Simulation summary

According to PBE, GeSiS2O2 (C2) (remark: doubtful: the cell and its end members may not have kept one structure) has an energy of mixing from GeSiO4 and GeSiS4 in the I-4 structure of 64.62 meV/atom.